Calculated properties

Y<sub>2</sub>Ag<sub>3</sub>AuIn<sub>2</sub> (P-4m2) by r²SCAN+rVV10 (remark: doubtful: it includes the strain energy of another functional's geometry) => ΔE<sub>mix</sub> vs. Fm-3m YAg<sub>2</sub>In and Fm-3m YAu<sub>2</sub>In -6.452 meV atom⁻¹